First-principles data

## Sn₃SiS₄Te₄ (P1, No. 1)
r²SCAN+D3(BJ) results
direction-averaged hole mass mh (harmonic mean): 1.490 m₀
highest Γ-point phonon frequency of the simulation cell: 516.0 cm^-1
alloy formation enthalpy from the P21/c parent compounds SiSTe and SnSTe: -0.251 meV atom⁻¹

## Ga5NP3As (Imm2)
LDA results
direction-averaged hole mass mh (harmonic mean): 0.144 m₀

## AuSbO₄ (I-4, No. 82)
mBEEF results
direction-averaged hole mass mh (harmonic mean): 2.484 m₀

## indium vanadium oxide (In₃VO₄) (Imm2, No. 44)
SG4 results
direction-averaged hole mass mh (harmonic mean): 0.343 m₀

## ordered Sr₀.₈Ca₀.₂Te (I4/mmm, No. 139)
WC results
direction-averaged hole mass mh (harmonic mean): 0.335 m₀

## strontium cadmium iodide (Sr₂CdI₆) (C2/m, No. 12)
r2SCAN results
direction-averaged hole mass mh (harmonic mean): 0.776 m₀

## ordered Sc₀.₄In₀.₆N (Imm2, No. 44)
r²SCAN+SOC results
direction-averaged hole mass mh (harmonic mean): 0.717 m₀

## barium lead fluoride (BaPbF₆) (R-3, No. 148)
r2SCAN results
remark: doubtful
direction-averaged hole mass mh (harmonic mean): 3.412 m₀

## potassium indium hydride (K₂InH₅) (P4/mmm, No. 123)
r2SCAN results
direction-averaged hole mass mh (harmonic mean): 0.765 m₀

## scandium indium nitride (ScIn₂N₃) (Imm2, No. 44)
AM05 results
direction-averaged hole mass mh (harmonic mean): 1.101 m₀

## NaGaSi (P63/mmc)
mBEEF results
direction-averaged hole mass mh (harmonic mean): 0.207 m₀

## RbCdGaBr6 (P312)
r²SCAN-L results
remark: doubtful
direction-averaged hole mass mh (harmonic mean): 2.210 m₀

## rubidium lutetium scandium sulfide (Rb₂LuScS₄) (P2/m, No. 10)
r²SCAN+D3(BJ)-ATM results
direction-averaged hole mass mh (harmonic mean): 0.521 m₀

## Mg2Pb2SSe3 (P3m1)
PBEsol results
direction-averaged hole mass mh (harmonic mean): 0.563 m₀

## indium gallium aluminum phosphide (InGaAlP₃) (Imm2, No. 44)
LDA results
direction-averaged hole mass mh (harmonic mean): 0.228 m₀

## AuAs3O8 (C2/m)
r2SCAN results
remark: doubtful
direction-averaged hole mass mh (harmonic mean): 4.135 m₀